DFT-r2SCAN predicts that tetragonal copper cobaltite (#141) has a minimal coincident interface area (MCIA) with Fe(001) at 2% tolerance of 33 Å² and an in-plane strain for the best simple epitaxial match to the iron (001) substrate of 1.8 %.